cubic PtPdAuBi [F-43m]
functional: TM
remark: doubtful
density of states within about 0.4 eV of the Fermi energy: 0.387 states/eV per atom

tetragonal La2CuGa4Al3 [P-4m2], neutral lanthanum monovacancy, supercell size: 30 atoms
functional: r²SCAN+rVV10
remark: doubtful: the average over energy may be far from the value at the Fermi level itself, and can even change the other way
density of states within about 0.4 eV of the Fermi energy: 0.298 states/eV per atom